First-principles data

RPBE//r2SCAN+rVV10 run on Si(111) slab with I surface coverage of 10.4 atoms per square nanometre, built from the bare (2×2) surface with adatoms and rest atoms, removal of one surface atom as SiI4(g), periodic surface cell, 1.53 nm² in area (remark: not checked against measurements; a rebuilt layer, which a real surface needn't reach; an upper bound) finished: lowest removal energy found among the sites, with any ligands supplied by the surface = -0.78 eV